Crystal, Symmetry, Theory, Compression modulus [GPa]
Sr5Ag2Sn, I4/mcm, r2SCAN, 27
V2Ru3Ir, P2/m, r2SCAN, 298